crystal; case; method; Σq_Hirshfeld (atoms of reactant 1) [e]; total spin population on the atoms of the first reactant
reactant complex of the gas-phase oxidative addition Ru(PhEt) + SiHCl3 → RuH(SiCl3)(PhEt); "triplet; PhEt: ethylbenzene"; ωB97X-V; 0.02; 2.00